First-principles data

When Sr(N3)2 in #70 is calculated with r²SCAN+rVV10, the mass per unit volume is 2.80 g/cc, the energy above the convex hull of competing phases is 35 meV atom⁻¹ and the cohesion energy is 4.68 eV atom⁻¹. In the lab, Sr(N3)2 (Fddd) shows a density of 2.73 g/cm³.
When Rb2CuSbSe4 in #11 is calculated with DFT-r2SCAN, the mass per unit volume is 4.01 g/cc, the energy above the convex hull of competing phases is 63 meV atom⁻¹ and the cohesion energy is 2.97 eV atom⁻¹.
When SrSi2 in #65 is calculated with DFT-r2SCAN, the mass per unit volume is 3.45 g/cc, the energy above the convex hull of competing phases is 61 meV atom⁻¹, the cohesion energy is 4.07 eV atom⁻¹ and the density of states at the Fermi level is 0.42 per eV per atom. Measurements on SrSi2 (phase not stated) find a density of 3.35 g/cm³ (cubic).
We ran r²SCAN+U on MnVO3 in #33 and found that its atomic volume is 10.0 Å3/atom.
When BaAuAs in #194 is calculated with DFT-HSE06, the net spin moment is 0.00 μB/atom.
When ZnCoSi2O6 in C2/c is calculated with r²SCAN+U, the ΔHf is -2.47 eV atom⁻¹.
When K2LiNi3O8 in #166 is calculated with r²SCAN+U, the atomic volume is 12.2 Å3/atom.
When Y12Ni3Zn4 in R3 is calculated with r²SCAN+rVV10, the ΔHf is -0.23 eV atom⁻¹.
We ran r²SCAN+U+rVV10 on CaMnF5 in #15 and found that its largest altermagnetic splitting between spin-up and spin-down bands is 0.01 eV, its mean altermagnetic band splitting is 0.004 eV and its energy of the lowest non-altermagnetic order relative to the lowest altermagnetic order is 0.0 meV per magnetic atom.
When Mg2PoTe in Pbam is calculated with DFT-HSE06, the calculated minimum vertical gap between the valence and conduction bands is 2.49 eV.
We ran DFT-r2SCAN on ScZrTaB6 in #183 and found that its mass per unit volume is 7.24 g/cc, its energy above the convex hull of competing phases is -61 meV atom⁻¹, its cohesion energy is 7.05 eV atom⁻¹ and its density of states at the Fermi level is 0.12 per eV per atom.
We ran DFT-PBE on K2Ni3Te4 in Fmmm and found that its mass per unit volume is 4.88 g/cc, its energy above the convex hull of competing phases is 29 meV atom⁻¹ and its cohesion energy is 3.29 eV atom⁻¹.